Q: What does transition-state theory on r²SCAN+rVV10 give for the reaction P(SiH3)3(g) + Cl* → P(SiH3)2* + SiH3Cl(g) (exchange with a surface group; the two bonds swap partners) at a surface Ge atom next to Ge on chlorine-passivated silicon (001) surface with 2×1 periodicity (surface supercell of 2.36 nm²) (remark: not checked against measurements)?
A: The log10 of the rate constant in s⁻¹ from the adsorbed state at 800 °C is 4.8.

Q: What does transition-state theory on HSE06-D3(BJ)//r²SCAN+rVV10 give for the etch step (*O)2SiF2 + HF(g) + H2O(g) → (*O)SiF3 + *OH + H2O(g) (HF breaking the Si-O back bond, with H2O as the proton's relay; once the site has reacted with 1 HF) on amorphous SiO$_2$ surface with an OH density of 4.1 nm⁻² (initial bond lengths at one Si site: Si–F 1.57 and 1.57 Å, Si–O 1.61 and 1.61 Å, cell area 1.45 nm²) (remark: r2SCAN+rVV10 missed its lab check on barriers; one patch of a glass that a learned potential made; one site of one small amorphous model; the surface is metastable, as it has a lower form)?
A: The log10 of the rate constant (s⁻¹) from the adsorbed state at 25 °C is -2.7, the log10 of the rate constant (s⁻¹) from the adsorbed state at 250 °C is 3.3 and the log10 of the rate constant (s⁻¹) from the adsorbed state at 600 °C is 6.5.

Q: What does transition-state theory on HSE06-D3(BJ)//r²SCAN+rVV10 with a CCSD(T) cluster correction give for the reaction Si2H6(g) → Si2H5* + H* (dissociative adsorption) at the two atoms of one dimer (bare Si and bare Si) on Si(001)-(2×1):Cl surface, apart from the reacting sites (surface supercell of 2.36 nm²) (remark: r2SCAN+rVV10 missed its lab check on barriers)?
A: The log10 of the rate constant in s⁻¹ from the adsorbed state at 800 °C is 10.9 and the log10 of the rate constant in s⁻¹ from the adsorbed state at 1000 °C is 11.1.